Calculated properties

LDA on r2SCAN geometries predicts that the (3,1) single Shockley-type stacking fault on (0001) in carborundum [P6_3mc] (4H polytype, Zhdanov numbers counted towards the Si face, under 2% tensile biaxial strain in the plane) has an electron potential-energy step across the fault, towards the cation face of -0.004 eV. LDA on r2SCAN geometries gives the intrinsic stacking fault on (111) in InAs [F-43m] (under 3% tensile strain along the plane's normal, counting the work against that constant stress) an electron potential-energy step across the fault, towards the cation face of 0.009 eV. HSE06 on r2SCAN geometries predicts that the hexagonal stacking inclusion, four layers thick, on (111) in boron monoarsenide [F-43m] (both faces together) has an electron potential-energy step across the fault, towards the cation face of -0.138 eV. LDA on r2SCAN geometries gives the (0001) I1 intrinsic stacking fault in gallium mononitride [P6_3mc] (under 2% compressive biaxial strain in the plane) an electron potential-energy step across the fault, towards the cation face of -0.061 eV.